Relaxed structures from a DFT study of CoH(PF3)4 adsorbed on Si-terminated CoSi2(111) precovered with 8.1 H per nm²

They can include metastable forms and reference structures, such as a clean host or a free molecule. Learned potentials proposed many of the starting structures, and made any amorphous part.

A slab (Co49F12H13P4Si96), relaxed in rev-vdW-DF2 with the first 72 atoms held:
174
Lattice="13.1029 0 0 -6.5515 11.3475 0 0 0 30" pbc="T T F"
Si 4.368 0 6
Si 10.919 0 6
Si 1.092 1.891 6
Si 7.643 1.891 6
Si -2.184 3.783 6
Si 4.368 3.783 6
Si 1.092 5.674 6
Si 7.643 5.674 6
Si -2.184 7.565 6
Si 4.368 7.565 6
Si -5.46 9.456 6
Si 1.092 9.456 6
Co 2.184 0 6.772
Co 8.735 0 6.772
Co -1.092 1.891 6.772
Co 5.46 1.891 6.772
Co 2.184 3.783 6.772
Co 8.735 3.783 6.772
Co -1.092 5.674 6.772
Co 5.459 5.674 6.772
Co -4.368 7.565 6.772
Co 2.184 7.565 6.772
Co -1.092 9.456 6.772
Co 5.459 9.456 6.772
Si 0 0 7.544
Si 6.551 0 7.544
Si 3.276 1.891 7.544
Si 9.827 1.891 7.544
Si 0 3.783 7.544
Si 6.551 3.783 7.544
Si -3.276 5.674 7.544
Si 3.276 5.674 7.544
Si 0 7.565 7.544
Si 6.551 7.565 7.544
Si -3.276 9.456 7.544
Si 3.276 9.456 7.544
Si 2.184 0 9.088
Si 8.735 0 9.088
Si -1.092 1.891 9.088
Si 5.46 1.891 9.088
Si 2.184 3.783 9.088
Si 8.735 3.783 9.088
Si -1.092 5.674 9.088
Si 5.459 5.674 9.088
Si -4.368 7.565 9.088
Si 2.184 7.565 9.088
Si -1.092 9.456 9.088
Si 5.459 9.456 9.088
Co 0 0 9.861
Co 6.551 0 9.861
Co 3.276 1.891 9.861
Co 9.827 1.891 9.861
Co 0 3.783 9.861
Co 6.551 3.783 9.861
Co -3.276 5.674 9.861
Co 3.276 5.674 9.861
Co 0 7.565 9.861
Co 6.551 7.565 9.861
Co -3.276 9.456 9.861
Co 3.276 9.456 9.861
Si 4.368 0 10.633
Si 10.919 0 10.633
Si 1.092 1.891 10.633
Si 7.643 1.891 10.633
Si -2.184 3.783 10.633
Si 4.368 3.783 10.633
Si 1.092 5.674 10.633
Si 7.643 5.674 10.633
Si -2.184 7.565 10.633
Si 4.368 7.565 10.633
Si -5.46 9.456 10.633
Si 1.092 9.456 10.633
Si 0.003 0.002 12.175
Si 6.56 0.005 12.171
Si 3.287 1.895 12.174
Si 9.842 1.896 12.172
Si 0.005 3.791 12.167
Si 6.557 3.785 12.164
Si -3.279 5.688 12.169
Si 3.274 5.678 12.174
Si -0.004 7.578 12.171
Si 6.545 7.562 12.168
Si -3.277 9.463 12.163
Si 3.272 9.45 12.16
Co 1.106 1.894 12.944
Co 7.665 1.892 12.95
Co -2.188 3.8 12.947
Co 4.367 11.344 12.945
Co 4.38 0.008 12.958
Co 4.368 3.789 12.96
Co 1.089 5.693 12.954
Co 7.644 5.685 12.963
Co -2.182 7.573 12.965
Co 4.369 7.563 12.967
Co 7.633 9.45 12.95
Co 1.089 9.461 12.968
Si 2.191 0 13.694
Si 8.743 0 13.717
Si -1.08 1.899 13.686
Si 5.474 1.902 13.701
Si 2.181 3.791 13.702
Si 8.738 3.791 13.712
Si -1.089 5.681 13.717
Si 5.458 5.668 13.726
Si -4.367 7.575 13.72
Si 2.184 7.57 13.721
Si -1.096 9.471 13.728
Si 5.455 9.459 13.716
Si 10.931 0.018 15.21
Si 4.375 0.062 15.239
Si 1.148 1.857 15.233
Si 7.69 1.868 15.216
Si 4.315 3.752 15.241
Si 10.892 3.783 15.215
Si 1.084 5.691 15.228
Si 7.652 5.697 15.226
Si -2.174 7.548 15.227
Si 4.382 7.538 15.229
Si 1.062 9.462 15.23
Si 7.602 9.451 15.215
Co -1.077 1.902 16.01
Co -4.361 11.298 16.043
Co 5.506 1.913 16.057
Co 2.154 3.808 16.064
Co 8.731 3.79 16.117
Co -1.095 5.684 16.13
Co 5.455 5.665 16.142
Co 2.186 7.58 16.136
Co 8.733 7.565 16.139
Co -1.098 9.464 16.144
Co 5.45 9.454 16.14
Co 2.197 11.344 16.142
Si 0.001 0.04 16.591
Si 6.555 0.015 16.601
Si 9.883 1.907 16.631
Si -0.024 3.735 16.631
Si 6.557 3.776 16.6
Si -3.273 5.673 16.619
Si 3.262 5.668 16.601
Si -0.002 7.568 16.627
Si 6.548 7.562 16.626
Si -3.285 9.461 16.603
Si 3.279 9.461 16.622
Si 3.275 1.889 16.782
H 5.841 2.514 17.508
H 1.455 3.78 17.504
H 7.972 3.757 17.537
H -0.704 5.003 17.534
H -3.996 8.244 17.549
H -4.038 10.709 17.503
H 5.836 4.982 17.552
H 2.568 8.228 17.556
H -1.88 9.48 17.554
H 4.693 9.458 17.56
H 2.571 10.682 17.562
H 3.286 1.878 18.286
H -0.484 3.281 19.506
F 0.972 0.799 19.748
F 0.964 5.786 19.738
F 11.725 0.486 19.893
F 9.68 3.214 19.885
F -2.527 5.412 19.875
F 2.465 3.988 20.108
P -0.235 1.274 20.646
P 10.734 4.069 20.694
P 1.125 4.556 20.717
Co -0.484 3.291 21.013
F -0.029 0.256 21.839
F 9.802 4.455 21.913
F 1.762 5.336 21.937
P -0.484 3.251 23.088
F 11.55 2.369 23.832
F 0.799 2.741 23.841
F -0.699 4.591 23.879

A slab (Co49F12H13P4Si96), relaxed in rev-vdW-DF2 with the first 72 atoms held:
174
Lattice="13.1029 0 0 -6.5515 11.3475 0 0 0 30" pbc="T T F"
Si 4.368 0 6
Si 10.919 0 6
Si 1.092 1.891 6
Si 7.643 1.891 6
Si -2.184 3.783 6
Si 4.368 3.783 6
Si 1.092 5.674 6
Si 7.643 5.674 6
Si -2.184 7.565 6
Si 4.368 7.565 6
Si -5.46 9.456 6
Si 1.092 9.456 6
Co 2.184 0 6.772
Co 8.735 0 6.772
Co -1.092 1.891 6.772
Co 5.46 1.891 6.772
Co 2.184 3.783 6.772
Co 8.735 3.783 6.772
Co -1.092 5.674 6.772
Co 5.459 5.674 6.772
Co -4.368 7.565 6.772
Co 2.184 7.565 6.772
Co -1.092 9.456 6.772
Co 5.459 9.456 6.772
Si 0 0 7.544
Si 6.551 0 7.544
Si 3.276 1.891 7.544
Si 9.827 1.891 7.544
Si 0 3.783 7.544
Si 6.551 3.783 7.544
Si -3.276 5.674 7.544
Si 3.276 5.674 7.544
Si 0 7.565 7.544
Si 6.551 7.565 7.544
Si -3.276 9.456 7.544
Si 3.276 9.456 7.544
Si 2.184 0 9.088
Si 8.735 0 9.088
Si -1.092 1.891 9.088
Si 5.46 1.891 9.088
Si 2.184 3.783 9.088
Si 8.735 3.783 9.088
Si -1.092 5.674 9.088
Si 5.459 5.674 9.088
Si -4.368 7.565 9.088
Si 2.184 7.565 9.088
Si -1.092 9.456 9.088
Si 5.459 9.456 9.088
Co 0 0 9.861
Co 6.551 0 9.861
Co 3.276 1.891 9.861
Co 9.827 1.891 9.861
Co 0 3.783 9.861
Co 6.551 3.783 9.861
Co -3.276 5.674 9.861
Co 3.276 5.674 9.861
Co 0 7.565 9.861
Co 6.551 7.565 9.861
Co -3.276 9.456 9.861
Co 3.276 9.456 9.861
Si 4.368 0 10.633
Si 10.919 0 10.633
Si 1.092 1.891 10.633
Si 7.643 1.891 10.633
Si -2.184 3.783 10.633
Si 4.368 3.783 10.633
Si 1.092 5.674 10.633
Si 7.643 5.674 10.633
Si -2.184 7.565 10.633
Si 4.368 7.565 10.633
Si -5.46 9.456 10.633
Si 1.092 9.456 10.633
Si 0.007 0.017 12.168
Si 3.281 1.895 12.167
Si 9.83 1.897 12.177
Si 0.004 3.787 12.166
Si 6.548 3.797 12.161
Si -3.274 5.678 12.174
Si 3.288 5.682 12.168
Si 0.002 7.561 12.173
Si 6.554 7.577 12.171
Si -3.271 9.462 12.165
Si 3.279 9.462 12.172
Si -0.002 11.343 12.173
Co 7.635 1.897 12.93
Co -5.462 9.478 12.948
Co 4.37 0.01 12.966
Co 10.933 0.006 12.956
Co 1.107 1.896 12.964
Co -2.186 3.791 12.958
Co 4.364 3.786 12.96
Co 1.109 5.681 12.951
Co 7.65 5.687 12.953
Co -2.18 7.561 12.957
Co 4.373 7.574 12.966
Co 1.09 9.451 12.957
Si 2.192 0.007 13.727
Si 8.738 0.006 13.686
Si -1.088 1.907 13.715
Si 5.465 1.898 13.718
Si 2.185 3.79 13.721
Si 8.733 3.787 13.704
Si -1.084 5.672 13.71
Si 5.471 5.682 13.717
Si -4.364 7.582 13.7
Si 2.19 7.572 13.719
Si -1.095 9.45 13.718
Si 5.462 9.466 13.72
Si 4.38 0.026 15.232
Si 10.927 0.016 15.24
Si 1.112 1.877 15.228
Si 7.636 1.878 15.193
Si 4.355 3.764 15.215
Si 10.862 3.817 15.242
Si 1.12 5.691 15.213
Si 7.707 5.686 15.226
Si -2.191 7.501 15.239
Si 4.376 7.557 15.237
Si 1.076 9.453 15.24
Si 7.612 9.478 15.209
Co 8.723 0.014 16.015
Co -1.082 1.927 16.095
Co 5.455 1.886 16.146
Co 8.706 3.762 16.071
Co -1.049 5.67 16.08
Co 5.475 5.66 16.105
Co -4.389 7.606 16.063
Co 2.193 7.583 16.142
Co -1.123 9.448 16.104
Co 5.44 9.469 16.143
Co 2.168 0.008 16.162
Co 2.201 3.795 16.151
Si 13.068 0.025 16.635
Si 3.275 1.894 16.642
Si 9.816 1.862 16.607
Si 0.008 3.798 16.595
Si 6.561 3.776 16.599
Si 3.3 5.684 16.615
Si 0.003 7.586 16.6
Si 6.549 7.557 16.579
Si -3.29 9.453 16.587
Si 0.034 11.327 16.636
Si 3.237 9.525 16.654
Si -3.276 5.683 16.8
H -0.74 2.571 17.525
H 1.418 3.806 17.55
H 8.005 3.775 17.517
H -0.733 5.032 17.52
H 5.854 5.035 17.531
H -4.03 8.191 17.499
H 5.819 8.762 17.546
H -1.861 9.437 17.532
H 5.856 2.563 17.552
H 2.606 6.937 17.562
H -3.968 10.662 17.555
H -3.285 5.694 18.307
H 6.984 10.547 19.528
F 10.905 0.4 19.647
F 0.905 2.065 19.739
F 7.22 7.649 19.918
F 2.91 0.826 20.014
F 4.217 9.396 19.96
F -3.787 8.755 20.086
P 4.907 10.648 20.631
P 1.489 0.949 20.691
P 7.901 8.777 20.79
Co 6.935 10.585 21.03
F 3.866 10.859 21.802
F 1.908 1.89 21.891
F 8.273 7.883 22.041
P 6.859 10.646 23.103
F 12.754 0.541 23.806
F 6.088 9.511 23.871
F -4.9 10.603 23.916

A slab (Co49F12H13P4Si96), relaxed in rev-vdW-DF2 with the first 72 atoms held:
174
Lattice="13.1029 0 0 -6.5515 11.3475 0 0 0 30" pbc="T T F"
Si 4.368 0 6
Si 10.919 0 6
Si 1.092 1.891 6
Si 7.643 1.891 6
Si -2.184 3.783 6
Si 4.368 3.783 6
Si 1.092 5.674 6
Si 7.643 5.674 6
Si -2.184 7.565 6
Si 4.368 7.565 6
Si -5.46 9.456 6
Si 1.092 9.456 6
Co 2.184 0 6.772
Co 8.735 0 6.772
Co -1.092 1.891 6.772
Co 5.46 1.891 6.772
Co 2.184 3.783 6.772
Co 8.735 3.783 6.772
Co -1.092 5.674 6.772
Co 5.459 5.674 6.772
Co -4.368 7.565 6.772
Co 2.184 7.565 6.772
Co -1.092 9.456 6.772
Co 5.459 9.456 6.772
Si 0 0 7.544
Si 6.551 0 7.544
Si 3.276 1.891 7.544
Si 9.827 1.891 7.544
Si 0 3.783 7.544
Si 6.551 3.783 7.544
Si -3.276 5.674 7.544
Si 3.276 5.674 7.544
Si 0 7.565 7.544
Si 6.551 7.565 7.544
Si -3.276 9.456 7.544
Si 3.276 9.456 7.544
Si 2.184 0 9.088
Si 8.735 0 9.088
Si -1.092 1.891 9.088
Si 5.46 1.891 9.088
Si 2.184 3.783 9.088
Si 8.735 3.783 9.088
Si -1.092 5.674 9.088
Si 5.459 5.674 9.088
Si -4.368 7.565 9.088
Si 2.184 7.565 9.088
Si -1.092 9.456 9.088
Si 5.459 9.456 9.088
Co 0 0 9.861
Co 6.551 0 9.861
Co 3.276 1.891 9.861
Co 9.827 1.891 9.861
Co 0 3.783 9.861
Co 6.551 3.783 9.861
Co -3.276 5.674 9.861
Co 3.276 5.674 9.861
Co 0 7.565 9.861
Co 6.551 7.565 9.861
Co -3.276 9.456 9.861
Co 3.276 9.456 9.861
Si 4.368 0 10.633
Si 10.919 0 10.633
Si 1.092 1.891 10.633
Si 7.643 1.891 10.633
Si -2.184 3.783 10.633
Si 4.368 3.783 10.633
Si 1.092 5.674 10.633
Si 7.643 5.674 10.633
Si -2.184 7.565 10.633
Si 4.368 7.565 10.633
Si -5.46 9.456 10.633
Si 1.092 9.456 10.633
Si 0.002 0.005 12.16
Si 6.554 0.004 12.16
Si 3.278 1.896 12.167
Si 9.83 1.896 12.166
Si 0.002 3.787 12.167
Si 6.555 3.787 12.167
Si -3.273 5.678 12.16
Si 3.278 5.678 12.159
Si 0.002 7.57 12.167
Si 6.554 7.57 12.167
Si -3.273 9.461 12.166
Si 3.279 9.461 12.167
Co 4.367 0.006 12.962
Co 10.918 0.007 12.962
Co 1.098 1.901 12.963
Co 7.65 1.901 12.963
Co -2.178 3.784 12.962
Co 4.374 3.785 12.961
Co 1.091 5.68 12.961
Co 7.642 5.68 12.963
Co -2.179 7.575 12.962
Co 4.373 7.574 12.962
Co -5.454 9.459 12.961
Co 1.098 9.458 12.963
Si 2.184 0.006 13.709
Si 8.735 0.007 13.71
Si -1.086 1.895 13.71
Si 5.466 1.894 13.708
Si 2.19 3.793 13.708
Si 8.741 3.792 13.709
Si -1.093 5.68 13.708
Si 5.459 5.68 13.709
Si -4.362 7.569 13.709
Si 2.19 7.568 13.709
Si -1.086 9.466 13.708
Si 5.465 9.467 13.707
Si 4.337 0.001 15.221
Si 10.887 0.006 15.223
Si 1.108 1.917 15.223
Si 7.664 1.917 15.224
Si 4.383 3.757 15.221
Si 10.933 3.753 15.223
Si 1.063 5.676 15.221
Si 7.614 5.676 15.222
Si -2.169 7.593 15.221
Si 4.384 7.591 15.221
Si -5.442 9.431 15.221
Si 1.107 9.431 15.222
Co 2.177 0 16.132
Co 8.727 -0.001 16.132
Co -1.087 1.885 16.132
Co 5.463 1.884 16.125
Co 2.189 3.791 16.13
Co 8.739 3.792 16.13
Co -1.1 5.675 16.125
Co 5.451 5.674 16.131
Co -4.364 7.559 16.132
Co 2.189 7.558 16.132
Co -1.088 9.464 16.13
Co 5.465 9.464 16.123
Si 0.001 0 16.607
Si 6.551 0.001 16.607
Si 3.276 1.893 16.614
Si 9.827 1.893 16.64
Si 0.001 3.784 16.607
Si 6.552 3.782 16.607
Si -3.274 5.676 16.607
Si 3.276 5.675 16.608
Si 0 7.566 16.614
Si 6.551 7.566 16.614
Si -3.274 9.457 16.614
Si 3.278 9.456 16.607
H 1.411 0.001 17.549
H 7.956 0.005 17.544
H 5.834 1.217 17.541
H 12.393 1.212 17.544
H 2.57 4.453 17.547
H 9.132 4.456 17.542
H -1.863 5.684 17.54
H 4.688 5.672 17.549
H 2.569 6.896 17.549
H 9.119 6.894 17.548
H -0.702 10.126 17.547
H 5.856 10.12 17.539
H 9.829 1.9 19.518
F 6.992 2.345 19.743
F -1.467 4.134 19.746
F 4.309 10.567 19.742
F -0.275 2.104 20.054
F 8.151 4.394 20.053
F 1.955 10.547 20.057
P -1.486 2.881 20.706
P 8.084 2.956 20.705
P 3.235 11.208 20.706
Co 9.829 1.9 21.028
F 7.129 3.32 21.912
F -0.693 3.525 21.914
F 3.4 10.199 21.913
P 9.828 1.9 23.104
F 8.651 1.189 23.866
F 11.031 1.237 23.867
F 9.8 3.275 23.866

A slab (Co49F12H13P4Si96), relaxed in rev-vdW-DF2 with the first 72 atoms held:
174
Lattice="13.1029 0 0 -6.5515 11.3475 0 0 0 30" pbc="T T F"
Si 4.368 0 6
Si 10.919 0 6
Si 1.092 1.891 6
Si 7.643 1.891 6
Si -2.184 3.783 6
Si 4.368 3.783 6
Si 1.092 5.674 6
Si 7.643 5.674 6
Si -2.184 7.565 6
Si 4.368 7.565 6
Si -5.46 9.456 6
Si 1.092 9.456 6
Co 2.184 0 6.772
Co 8.735 0 6.772
Co -1.092 1.891 6.772
Co 5.46 1.891 6.772
Co 2.184 3.783 6.772
Co 8.735 3.783 6.772
Co -1.092 5.674 6.772
Co 5.459 5.674 6.772
Co -4.368 7.565 6.772
Co 2.184 7.565 6.772
Co -1.092 9.456 6.772
Co 5.459 9.456 6.772
Si 0 0 7.544
Si 6.551 0 7.544
Si 3.276 1.891 7.544
Si 9.827 1.891 7.544
Si 0 3.783 7.544
Si 6.551 3.783 7.544
Si -3.276 5.674 7.544
Si 3.276 5.674 7.544
Si 0 7.565 7.544
Si 6.551 7.565 7.544
Si -3.276 9.456 7.544
Si 3.276 9.456 7.544
Si 2.184 0 9.088
Si 8.735 0 9.088
Si -1.092 1.891 9.088
Si 5.46 1.891 9.088
Si 2.184 3.783 9.088
Si 8.735 3.783 9.088
Si -1.092 5.674 9.088
Si 5.459 5.674 9.088
Si -4.368 7.565 9.088
Si 2.184 7.565 9.088
Si -1.092 9.456 9.088
Si 5.459 9.456 9.088
Co 0 0 9.861
Co 6.551 0 9.861
Co 3.276 1.891 9.861
Co 9.827 1.891 9.861
Co 0 3.783 9.861
Co 6.551 3.783 9.861
Co -3.276 5.674 9.861
Co 3.276 5.674 9.861
Co 0 7.565 9.861
Co 6.551 7.565 9.861
Co -3.276 9.456 9.861
Co 3.276 9.456 9.861
Si 4.368 0 10.633
Si 10.919 0 10.633
Si 1.092 1.891 10.633
Si 7.643 1.891 10.633
Si -2.184 3.783 10.633
Si 4.368 3.783 10.633
Si 1.092 5.674 10.633
Si 7.643 5.674 10.633
Si -2.184 7.565 10.633
Si 4.368 7.565 10.633
Si -5.46 9.456 10.633
Si 1.092 9.456 10.633
Si 0.002 0.004 12.167
Si 6.554 0.005 12.166
Si 3.28 1.895 12.167
Si 9.83 1.895 12.167
Si 0.003 3.787 12.159
Si 6.555 3.787 12.159
Si -3.274 5.679 12.167
Si 3.279 5.678 12.167
Si 0.003 7.57 12.167
Si 6.554 7.569 12.166
Si -3.273 9.461 12.159
Si 3.278 9.46 12.159
Co 4.374 0.009 12.963
Co 10.924 0.009 12.962
Co 1.098 1.893 12.96
Co 7.649 1.893 12.963
Co -2.186 3.789 12.96
Co 4.368 3.788 12.962
Co 1.098 5.684 12.961
Co 7.649 5.684 12.963
Co -2.178 7.568 12.962
Co 4.374 7.567 12.962
Co -5.461 9.462 12.962
Co 1.09 9.463 12.963
Si 2.19 0.002 13.709
Si 8.741 0.003 13.71
Si -1.086 1.901 13.706
Si 5.466 1.901 13.71
Si 2.184 3.789 13.707
Si 8.734 3.789 13.709
Si -1.086 5.677 13.707
Si 5.465 5.676 13.71
Si -4.362 7.575 13.709
Si 2.19 7.576 13.707
Si -1.092 9.463 13.71
Si 5.459 9.463 13.71
Si 4.384 0.026 15.223
Si 10.933 0.025 15.222
Si 1.109 1.865 15.22
Si 7.659 1.865 15.223
Si 4.339 3.783 15.222
Si 10.889 3.783 15.22
Si 1.107 5.701 15.22
Si 7.658 5.7 15.222
Si -2.168 7.541 15.222
Si 4.385 7.54 15.222
Si 1.062 9.458 15.223
Si 7.614 9.456 15.222
Co -1.088 1.899 16.122
Co 5.464 1.899 16.132
Co 2.177 3.783 16.124
Co 8.727 3.783 16.127
Co -1.088 5.668 16.124
Co 5.464 5.667 16.133
Co -4.363 7.574 16.131
Co 2.189 7.574 16.125
Co -1.1 9.457 16.134
Co 5.452 9.456 16.133
Co -4.363 11.34 16.127
Co 2.188 11.341 16.134
Si -0.001 0.001 16.608
Si 6.551 0.001 16.616
Si 3.276 1.892 16.614
Si 9.829 1.892 16.614
Si 0.001 3.783 16.602
Si 6.553 3.783 16.612
Si -3.276 5.675 16.608
Si 3.276 5.674 16.608
Si 0.001 7.564 16.614
Si 6.553 7.565 16.615
Si -3.276 9.457 16.612
Si 3.276 9.457 16.612
H -0.712 2.568 17.539
H 5.846 2.562 17.549
H 1.41 3.771 17.54
H 7.964 3.781 17.547
H -0.698 5.007 17.541
H -3.981 8.235 17.549
H 2.571 8.234 17.546
H -3.984 10.678 17.547
H 5.844 5.005 17.55
H -1.865 9.454 17.551
H 4.688 9.455 17.55
H 2.569 10.677 17.551
H 0.004 3.779 19.563
F 10.253 3.804 19.749
F 1.414 1.296 19.753
F 1.452 6.241 19.75
F 12.19 0.94 20.042
F 2.923 4.403 20.041
F -1.995 5.997 20.043
P 0.255 1.759 20.721
P -1.871 4.574 20.72
P 1.63 5.007 20.72
Co 0.004 3.78 21.066
F 0.551 0.759 21.91
F 10.217 4.817 21.908
F 2.349 5.764 21.908
P 0.004 3.781 23.142
F -1.063 2.915 23.905
F 1.288 3.29 23.905
F -0.212 5.138 23.905
